rVV10 run on orthorhombic AtBr2F (Cmc21) finished: theoretical smallest direct gap = 0.936 eV
LDA run on Ba2C3 (Pnnm) finished: theoretical smallest direct gap = 0.985 eV
HISS run on monoclinic C14H24Ge2 (C2/m) finished: theoretical smallest direct gap = 6.180 eV, hole effective mass m_h* harmonically averaged over directions = 2.852 m0
r2SCAN run on monoclinic Cd3S2Te (Cm), +4.5% biaxial strain parallel to (001) finished: theoretical smallest direct gap = 0.907 eV
r2SCAN run on trigonal CoTeBr (P3m1), lattice fixed to that of RhTeBr finished: theoretical smallest direct gap = 1.148 eV
PBE0 run on rhombohedral TlCs3F4 (R3m) finished: theoretical smallest direct gap = 6.546 eV
mBJ run on tetragonal BiSrCs (P4/nmm), at 1 GPa finished: theoretical smallest direct gap = 1.831 eV
evGW0@r2SCAN run on rhombohedral Sr2SBr2 (R-3m) finished: theoretical smallest direct gap = 6.314 eV